Calculated properties

With r²SCAN+rVV10, we obtain for a surface O atom (bonded to 2 Al, and to Al of the adsorbate; accepting an H bond from O; 0.1 Å above the adsorbate-free surface's top heavy atom) beside the adsorbed product of the step O-H* + AlH3(NEtMe2) → O-AlH2(NEtMe2)* + H2 on hydroxylated α-Al2O3(0001) surface with 15.3 bridging OH groups per nm² (0.73 nm⁻² coverage) (remark: the product may have lower forms) a minimum bond distance r_min(O–Al) of 1.80 Å, a longest O–Al bond length of 1.93 Å, an O(surface)-Al(adsorbate) bond distance of 1.79 Å and a r(H···A) as hydrogen-bond acceptor from O–H of 2.25 Å.